Within r2SCAN meta-GGA, LaNiAl6 (P4/mmm) is found to have a shear elastic modulus of 63.1 GPa, a Young's modulus (Y) of 154 GPa, a Poisson's ratio (μ) of 0.22, a ρ_calc of 4.02 g/cm3, a bulk modulus B of 90.8 GPa and a universal anisotropy index A^U of 0.09.